We ran r2SCAN + T-matrix and Boltzmann transport on interstitial P in BN (space group F-43m) (charge +1, no free-carrier scattering) (remark: this method missed its lab check on dopants that give free carriers; the defect's scattering is probably a little low) and found that its phononic thermal conductivity at 300 K with 1 × 10¹⁷ defects per cubic centimeter is 811 W/m·K, its κ_L at 300 K with 1 × 10¹⁸ defects/cm³ is 779 W/m·K, its lattice thermal conductivity κ_l (300 K, 1e19 defects/cm³) is 592 W/m·K and its lattice thermal conductivity κ_L (300 K, 1e20 defects/cm³) is 247 W/m·K.

We ran r2SCAN+rVV10 on the etch step (*C)2SiH2 + H(g) → (*C)SiH2• + *CH (H• breaking the Si-C back bond, from the C side; once the site has reacted with 1 H2) on 4H-SiC(0001) slab whose top-layer Si atoms are each capped with a single H (0.98 nm² surface cell) (remark: on the hexagonally stacked one of this polytype's two terraces; other bonds change too) and found that its ZPE correction to ΔE_rxn (product relative to separated reactants) is 0.28 eV.